Simulation summary

Crystal	Space group	Theory	Result	experimental value
PaIO6	R-3	DFT (PBEsol)	mass density 6.04 g/cc	-
AlKO2	P4_12_12	r2SCAN+rVV10	mass density 2.82 g/cc; energy relative to competing phases 11 meV per atom; cohesive energy E_c 5.43 eV atom⁻¹	-
Br2O2U	Cmmm	r2SCAN+D4	mass density 5.54 g/cc; energy relative to competing phases 61 meV per atom	-
Ni2Zn3	P2_1/m	DFT (r2SCAN)	mass density 8.70 g/cc; energy relative to competing phases 30 meV per atom; cohesive energy E_c 2.95 eV atom⁻¹; density of states at the Fermi energy 0.34 per eV per atom	-
CuH2Rh	R-3m	DFT (r2SCAN)	mass density 8.19 g/cc; energy relative to competing phases 64 meV per atom; cohesive energy E_c 3.46 eV atom⁻¹; density of states at the Fermi energy 0.24 per eV per atom	-
SnTeZr	P4/nmm	DFT (r2SCAN)	mass density 7.60 g/cc; energy relative to competing phases -34 meV per atom; cohesive energy E_c 4.50 eV atom⁻¹; density of states at the Fermi energy 0.20 per eV per atom	density 7.826 g/cm³ (tetragonal, calculated from X-ray cell)
ScTcSi	P-62m	DFT (r2SCAN)	mass density 5.99 g/cc; cohesive energy E_c 5.75 eV atom⁻¹; density of states at the Fermi energy 0.799 per eV per atom	-
Cl3Lu	C2/m	r2SCAN+rVV10	mass density 4.14 g/cc; energy relative to competing phases -1119 meV per atom; cohesive energy E_c 4.75 eV atom⁻¹	density 3.98 g/cm³